Calculated properties

GeO2 (space group C2/m), -0.5% uniaxial deformation along [001] by HSE06 (remark: doubtful) → directionally averaged hole effective mass (harmonic mean) 3.596 m_e
Ca2Cu2ZnO2S2 (space group I4/mmm) by mBJ → average electron effective mass 0.36 m_e
SrPb2Te3 (space group Immm) by LDA → volume 33.3 Å^3/atom
Sn2WMoS8 (space group P3m1), uniaxial ε_[1-100] = -1.5%, ε_⊥ = 0 by r2SCAN+D3(BJ) → strain energy 3.016 meV/atom, axial stress under uniaxial loading (tensile positive) -3.093 GPa
Hf2Al2C3 (space group C2/m) by r²SCAN → ρ_calc 8.431 g/cm3, mean nearest-neighbour distance 2.078 Å, cell parameter a 10.81 Å, b-axis lattice constant 3.235 Å, lattice parameter c 5.289 Å, cell angle beta (conventional cell) 107.8 degrees
TiS (space group P-6m2) by HSE12 → computed electronic band gap 0.00 eV
MgSc5Ni3Au3 (space group Imm2), using the MgSc5Cu3Ni3 cell parameters by HSE12s → computed electronic band gap 0.00 eV
GdScCu4 (space group Pmma) by HSE12s → mean density of states in a window of roughly ±0.4 eV centred on E_F 0.541 states/eV per atom, spin polarization P close to the Fermi level 6.48 %, maximum site-projected spin moment 7.203 μB
CdIn2GeP4 (space group I-42m) by TM (remark: doubtful: it includes the strain energy of another functional's geometry) → E_form -0.10 eV atom⁻¹
Ga8Bi4As3Sb (space group P3m1) by PET-OMAD-S (machine-learned potential) → softest optical mode frequency at q = 0 (negative if unstable) 16.02 1/cm
ScCo5 (space group P6/mmm) by PBEsol → net magnetic moment μ 1.13 Bohr magnetons per atom
C5H10N2O5 (space group C2/c) by HSE06+D3(BJ) → average electron effective mass 5.43 m_e
AgAl4 (space group R-3m), -1.2% uniaxial deformation along [1-100] by HISS → mean density of states in a window of roughly ±0.2 eV centred on E_F 0.240 states/eV per atom, strain energy 1.331 meV/atom, axial stress under uniaxial loading (tensile positive) -1.777 GPa
Al2NP (space group R3m), under 2 GPa by HSE06 → computed electronic band gap 0.33 eV
Fe2S3N (space group C2/m), C2/m chemical order, 50% hetero-pairs by PET-OMat-S (machine-learned potential) → volume 12.0 Å^3/atom
SrMoS3 (space group Pm-3m) by r²SCAN → E_form -1.17 eV atom⁻¹